DFT results

Task: estimate the transition-state theory on rev-vdW-DF2//r²SCAN+rVV10 (no better than guessing on published processes) result for the initial uptake of Mo(CO)6 after the inhibitor butanal (100 Pa; a full layer wherever it stays) on bare W(110) versus amorphous Si3N4 with 4.3 NH2 and 4.3 NH per nm² (precursor pressure of 10 Pa) (remark: this method missed its lab check on sticking probabilities; first steps on ideal surfaces, not a film's selectivity; one patch of a glass that a learned potential made; the slab has a lower form; this approach missed its lab check on selectivity; uptake on W(110) is rough).
Answer: decadic logarithm of the uptake rate ratio r(W(110))/r(Si3N4) at 150 °C -6.7 and decadic logarithm of the uptake rate ratio r(W(110))/r(Si3N4) at 250 °C -6.0